DFT results

When monoclinic HfZrGe2O8 in C2/m, No. 12 is calculated with hybrid DFT (HSE06), the computed electronic band gap is 3.2 eV.

We ran hybrid DFT (HSE06) on thortveitite-type indium disilicate ((010) in-plane biaxial strain of -3%) and found that its computed direct band gap is 4.825 eV, its energy relative to the unstrained structure is 18.68 meV/atom and its average in-plane stress (tensile positive) is -8.105 GPa.

We ran HSE06+D3(BJ) on Ta2Mo2S7Te in P3m1 (-0.5% uniaxial strain along [1-100]) and found that its computed electronic band gap is 0.0 eV.

When rhombohedral Nb-Cu-Ni-Pt compound Nb8CuNi3Pt12 in R-3m, No. 166 is calculated with hybrid DFT (HSE06), the computed electronic band gap is 0.0 eV.

We ran SG4 on ZrTi3O8 in Pm (+2.4% uniaxial strain along [010]) and found that its electron band mass is 2.87 m_0.

When rhombohedral MnCu2TeO6 in R3, No. 146 is calculated with DFT (PBEsol), the electronic density of states near the Fermi level (within about 0.2 eV) is 0.541 states/eV per atom, the DOS spin polarization near EF is 41.29 % and the highest spin magnetic moment among all atomic sites is 2.640 Bohr magnetons.

We ran DFT (r2SCAN) on tetragonal yttrium uranium oxide YUO4 in P4/mmm, No. 123 ((001) in-plane biaxial strain of +0.8%) (remark: doubtful) and found that its electronic density of states near the Fermi level (within about 0.2 eV) is 0.182 states/eV per atom and its DOS spin polarization near EF is 99.99 %.

We ran r2SCAN+rVV10 on triclinic C2ClNO in P-1, No. 2 and found that its computed electronic band gap is 3.5 eV.

When hexagonal SbF3 (antimony trifluoride) in P63, No. 173 (at a pressure of 4 GPa) is calculated with HSE06+D3, the computed direct band gap is 6.103 eV.

When trigonal zirconium tin platinum selenide ZrSnPt3Se10 in P3m1, No. 156 ((0001) in-plane biaxial strain of +1.6%) is calculated with vdW-DF3-opt1, the electronic density of states near the Fermi level (within about 0.4 eV) is 0.225 states/eV per atom.

We ran GAM on FePtO4 in Imm2 and found that its electronic density of states near the Fermi level (within about 0.4 eV) is 0.659 states/eV per atom and its highest spin magnetic moment among all atomic sites is 3.809 Bohr magnetons.

When tetragonal silver indium bismuth selenide AgIn2BiSe2 in I-4m2, No. 119 is calculated with DFT (r2SCAN), the K0 is 44 GPa.